First-principles data

V_Al near the interface of coherently strained Al0.25Ga0.75N on GaN(0001), 6.1 Å from interface 2 into the Al0.25Ga0.75N facing the N-polar (000-1) face of GaN, bonded to 4 N
functional: HISS
remark: one site in one model; the defect moves or rebonds away from this site; a broken-symmetry spin state; the same calculation in HSE06 missed its lab check
effective correlation energy U (charge +2): -1.13 eV
effective correlation energy U (charge +1): 1.00 eV

bare TiN(100), ordered monolayer of the thiol C12H23F3S (R-SH → RS* + ½ H2, R = 12,12,12-trifluorododecyl), 3.74 molecules per nm², 1 per cell
functional: rev-vdW-DF2
remark: not checked against measurements
reaction energy per molecule (from the uncoated surface and the gas, negative if favourable): -2.06 eV
reaction energy per area (from the uncoated surface and the gas, negative if favourable): -7.7 eV/nm²
work function of the uncoated surface: 3.20 eV

arsenic-doped SnO2 (P42/mnm) with [As_Sn] = 5.7×10²⁰ cm⁻³ (2.08% of that sublattice), neutral dopants in a periodic supercell, undoped r2SCAN lattice parameters, without SOC
functional: r²SCAN
remark: the same calculation in HSE06 missed its lab check
theoretical change in the band gap on doping (between the host-like band edges): -0.178 eV

Q³ α-cristobalite SiO2(101) surface (4.9 SiOH nm⁻²), band of the O-C stretch of CH3 bonded to O (one mode per cell) at the reacting site after the step O-HfCl3* + MeOH → O-HfCl2(OMe)* + HCl (earlier: HfCl4 binds at O-H and loses Cl as HCl), 1.6 nm² surface cell
functional: r²SCAN+rVV10
remark: not checked against measurements; the product may have lower forms
infrared intensity (per cell, field normal to the surface): 50 km/mol

Ru(Me-amd)(CO) adsorbed on Ru(10-15) precovered with 11.8 O per nm², 1.35 nm² cell, Me-amd: N,N'-dimethylacetamidinate
functional: r²SCAN+rVV10//rev-vdW-DF2
remark: the same calculation in rev-vdW-DF2 missed its lab check on clean surfaces; the search may have missed a lower arrangement of the layer
formation energy (against Ru(s), CH4(g), NH3(g), H2O(g) and H2(g)): 6.40 eV

reaction Al(Me-amd)(CH3)* → Al(Me-amd)* + CH3* on Al-terminated NiAl(100), Me-amd: N,N'-dimethylacetamidinate
functional: rev-vdW-DF2
remark: this method puts whole depositions too far uphill
reaction energy (each species adsorbed separately): -0.03 eV

clean (001)-oriented monoclinic HfO2 surface, Si atom (bonded to 4 C) of intact adsorbed SiMe4, θ = 0.95 nm⁻²
functional: HSE06 ΔSCF on r²SCAN+rVV10 geometries
remark: not checked against measurements; the surface is metastable, as it has a lower form
core-level Si 2p3/2 binding-energy shift (relative to Si bonded to 4 C in gaseous SiMe4): 0.04 eV

γ-InSe (R3m) doped with Br on 6.25% of the Se sites (1.1×10²¹ cm⁻³), bulk layered crystal, periodic array of neutral dopants, site beside 3 In (in its layer's upper half, along z), at the undoped r2SCAN+rVV10 lattice, a competing form, site symmetry m
functional: r²SCAN+rVV10
remark: not checked against measurements
energy relative to the preferred form with site symmetry 3m: 0.00 eV
mean nearest-neighbor distance of Br: 2.909 Å
shortest nearest-neighbor distance of Br: 2.819 Å
longest nearest-neighbor distance of Br: 3.089 Å
displacement of Br from the lattice site: 0.22 Å
magnetic moment per dopant: 0.83 μB

gas-phase protolysis WH2Cp2 + CH3C(O)OH → WH(CH3C(O)O)Cp2 + H2
functional: transition-state theory with Eckart tunneling on r²SCAN-D4//ωB97X-D3(BJ)
remark: the same calculation in ωB97M-V missed its lab check on rates
log10 of the rate constant in cm³ molecule⁻¹ s⁻¹ (100 °C, high-pressure limit): -35.3
log10 of the rate constant in cm³ molecule⁻¹ s⁻¹ (200 °C, high-pressure limit): -30.9
log10 of the rate constant in cm³ molecule⁻¹ s⁻¹ (300 °C, high-pressure limit): -28.0
log10 of the rate constant in cm³ molecule⁻¹ s⁻¹ (400 °C, high-pressure limit): -25.9

gaseous MoBr4, name: molybdenum tetrabromide
functional: binary-encounter-Bethe (BEB) theory on G0W0 levels//ωB97X-D3(BJ)
remark: not checked against measurements
electron-impact ionization rate coefficient (Maxwellian electrons, kT = 2 eV): 7.5e-16 m³/s
electron-impact ionization rate coefficient (Maxwellian electrons, kT = 3 eV): 6.1e-15 m³/s
electron-impact ionization rate coefficient (Maxwellian electrons, kT = 5 eV): 3.8e-14 m³/s
electron-impact ionization rate coefficient (Maxwellian electrons, kT = 10 eV): 1.8e-13 m³/s

a 4-layer stack of H-MoTe2 in AbA BcB CbC AcA stacking, sites lettered from the bottom, anions in capitals
functional: optB86b-vdW
remark: not checked against measurements; sensitive to the choice of valence shells
interlayer binding energy (per interface): 25.31 meV/Å²

cubic Y2O3, F–Ge defect pair (F_O–Ge_Y), energetically preferred configuration in each charge state
functional: r²SCAN
remark: not checked against measurements
relaxation volume (charge 0): 4.8 Å³
slope of the formation energy with tensile biaxial strain in the (001) plane (charge 0, minimum over orientations): -53 meV/%
slope of the formation energy with tensile biaxial strain in the (001) plane (charge 0, maximum over orientations): -28 meV/%
slope of the formation energy with tensile strain under uniaxial stress along [110] (charge 0, minimum over orientations): -39 meV/%
slope of the formation energy with tensile strain under uniaxial stress along [110] (charge 0, maximum over orientations): -1 meV/%